{"formula": "amorphous phase of InGaZnO₄ (270 K/ps quench)", "case": "O atom (bonded to 1 In, 1 Ga and 2 Zn; 2.49 Å from the defect) at interstitial H (charge +1; as a hydroxyl; nearest metals Ga at 2.4 Å, Zn at 2.4 Å, Zn at 2.6 Å, Zn at 2.9 Å and Zn at 3.2 Å)", "xc": "DFT (r2SCAN)", "remark": "not checked against measurements; a learned potential made the glass; without the cell's charged background, about 0.2 eV higher per unit of positive charge; with the core hole its sign may differ", "initial-state oxygen 1s core-electron binding energy minus its mean value in the film without defects [eV]": 0.08, "O 1s BE shift (initial state only, same atom, defective minus pristine) [eV]": 0.03}